Calculated properties

formula & symmetry & case & functional & electron work function (of the face with Ca) [eV] \\
\hline
Co & P63/mmc & cleavage through a sheet of Ca on Co sites in the (0001) plane, 4.78 Ca per nm² or 1 per 4 primitive cells of the plane, neutral cell, cut between atomic planes 1.98 Å apart, with Ca on the relaxed surface after cleaving & PBEsol & 2.19 \\